We ran mBJ on PbSi7C8 (F-43m) and found that its orientationally averaged effective hole mass (harmonic average) is 0.590 m_e.
We ran PBEsol on LiCd2AlO4 (I-42m) (remark: doubtful) and found that its orientationally averaged effective hole mass (harmonic average) is 0.782 m_e.
When Cs1 F6 Rb1 Se1 (P3m1, No. 156) is calculated with PBEsol (remark: doubtful), the orientationally averaged effective hole mass (harmonic average) is 6.884 m_e.
When In1 O3 Sb1 (Pnma, No. 62) is calculated with LDA, the orientationally averaged effective hole mass (harmonic average) is 1.517 m_e.
When H2 S1 Sr2 (I4/mmm, No. 139) is calculated with PBEsol (remark: doubtful), the orientationally averaged effective hole mass (harmonic average) is 1.285 m_e.
When the barium tungsten selenide BaW2Se6 (C2/m, No. 12) is calculated with OFR2 (remark: doubtful), the orientationally averaged effective hole mass (harmonic average) is 0.425 m_e.
We ran r²SCAN on Ca6HfSe5S3 (Fmm2) and found that its orientationally averaged effective hole mass (harmonic average) is 0.569 m_e, its highest phonon frequency at q = 0 for the cell used in the calculation is 282.3 cm-1 and its formation energy referenced to the Fm-3m phases of Ca6HfS8 and Ca6HfSe8 is 9.459 meV/atom.
When the strontium copper sulfide SrCu2S2 (I4/mmm, No. 139) is calculated with PBEsol, the orientationally averaged effective hole mass (harmonic average) is 1.259 m_e, the polycrystalline shear modulus in the Voigt-Reuss-Hill approximation is 30.83 GPa, the VRH-averaged elastic modulus E is 82.01 GPa, the C11 is 155.6 GPa and the C12 is 32.30 GPa.
We ran PBEsol on As2 Cs1 Mg4 P1 (P4/mmm, No. 123) and found that its orientationally averaged effective hole mass (harmonic average) is 1.049 m_e, its polycrystalline shear modulus in the Voigt-Reuss-Hill approximation is 20.65 GPa, its VRH-averaged elastic modulus E is 50.31 GPa, its C11 is 82.72 GPa and its C12 is 15.33 GPa.
We ran MGGAC on the yttrium lead bismuth oxide YPb2BiO6 (C2/m, No. 12) and found that its orientationally averaged effective hole mass (harmonic average) is 1.401 m_e.
We ran M11-L on LiCaAs (P-6m2) (remark: doubtful) and found that its orientationally averaged effective hole mass (harmonic average) is 0.650 m_e.
We ran r²SCAN on the cesium sodium palladium hydride CsNaPdH2 (R3m, No. 160) and found that its orientationally averaged effective hole mass (harmonic average) is 2.299 m_e.